Simulation summary

When SbAsTe3 in Pnma is calculated with r²SCAN+rVV10, the bandgap pressure coefficient α_P is 57.7 meV/GPa, the computed ∂E_g/∂(ln V) is -1.36 eV, the computed direct-gap volume deformation potential a_V is -2.01 eV and the B is 23.6 GPa.
When Rb2HPO4 in P2_1 is calculated with r2SCAN, the conduction-band effective mass is 0.49 m0.
We ran r2SCAN on CaIrGa in Pnma and found that its small-sphere absorption in water over the 400–700 nm range is 18 μm²/μm³ and its small-sphere absorption in water over the 700–1350 nm range is 5.4 μm²/μm³.
When PbDyCuSe3 in Pnma is calculated with r2SCAN, the rigidity modulus is 25.9 GPa, the Young's modulus is 66.7 GPa, the Poisson's ratio σ is 0.29, the theoretical density is 7.64 g cm⁻³, the B is 52.0 GPa and the A_U is 0.58. As measured, PbDyCuSe3 (orthorhombic) has a density of 7.734 g/cm³ (calculated from X-ray cell).
We ran r2SCAN on LuPt in Pnma and found that its width of the energy range where the principal components of Re ε differ in sign is 0.00 eV and its absorptive part ε_2 of the interband dielectric function averaged from 800 to 2500 nm is 34.
When Er2Co2Al in Immm is calculated with r2SCAN, the rigidity modulus is 34.5 GPa, the Young's modulus is 91.9 GPa, the Poisson's ratio σ is 0.33, the theoretical density is 8.83 g cm⁻³, the B is 88.4 GPa and the A_U is 0.59.
We ran r2SCAN on the 119Sn Mössbauer spectrum of Pt3Sn in P6_3/mmc and found that its Sn Mössbauer isomer shift with respect to CaSnO3 or SnO2 is 1.17 mm/s, its ΔE_Q(Sn) is 0.35 mm/s, its Sn-site V_zz is -4.24 ×10²¹ V/m² and its tin electric field gradient (EFG) asymmetry parameter is 0.00.
We ran r2SCAN on Co4NiRhIr2 in P4/mmm and found that its on-site magnetic moment m_Co is 2.20 Bohr magnetons, its on-site magnetic moment m_Ni is 0.86 Bohr magnetons and its on-site magnetic moment m_Rh is 0.84 Bohr magnetons.
When Ni7Al in Fm-3m is calculated with r2SCAN, the elastic tensor component C11 is 270 GPa, the elastic tensor component C12 is 158 GPa and the elastic tensor component C44 is 142 GPa.
When La2CuZn in P4/mmm is calculated with r2SCAN, the lanthanum 5d density of states at the Fermi energy per eV per lanthanum atom is 1.59, the lanthanum 4f density of states at the Fermi energy per eV per lanthanum atom is 0.12, the copper 3d density of states at the Fermi energy per eV per copper atom is 0.20 and the zinc 3d density of states at the Fermi energy per eV per zinc atom is 0.027.
When Cu6Ga in R-3 is calculated with r2SCAN, the imaginary part of the dielectric constant due to interband transitions at 3 eV is 6.1 and the imaginary part of the dielectric constant due to interband transitions at 5 eV is 7.8.
When Sr3Ce2PaN6 in C2/m is calculated with r2SCAN, the unscreened plasma frequency is 0.55 eV, the root-mean-square Fermi velocity is 0.54 ×10⁵ m/s, the product of resistivity and mean free path is 97.7 ×10⁻¹⁶ Ω m², the lowest free-carrier plasma energy is 0.54 eV, the largest intraband plasma frequency is 0.57 eV and the product of resistivity and electron mean free path along the most favourable axis is 91.0 ×10⁻¹⁶ Ω m².
When CaBi3O4Br3 in I4mm is calculated with r²SCAN+rVV10, the volume is 19.9 Å³ per atom.
We ran r2SCAN on MgPt3 in I4/mmm and found that its computed E_g (with SOC) is 0.00 eV.
We ran r2SCAN on VW4Mo3 in Immm and found that its unscreened Drude plasma frequency ħω_p is 6.97 eV, its smallest principal Drude plasma energy ħω_p is 6.67 eV, its lowest plasmon frequency is 10.85 eV, its plasmonic quality factor −ε_1/ε_2 at 633 nm is 0.05, its solar absorptance of an opaque sample is 36 % and its daylight transmittance of a 10 nm film is 17 %.
We ran HSE06 on NpSe2S in P2_1/m and found that its computed energy band gap is 1.33 eV.